First-principles data

Ni5CuSn6 (P-3m1) by PET-OMat-S (machine-learned potential) -> bulk modulus 106 GPa
Sc5GaN6 (C2/m) by DFT (PBEsol) -> bulk modulus 213 GPa
Ta2MoN3 (P-6m2) by SevenNet-l3i5 (machine-learned potential) -> bulk modulus 332 GPa
Pt (Fm-3m) by DFT (PBE) -> bulk modulus 250 GPa [experimental value: bulk modulus = 278.3 GPa (300 K)]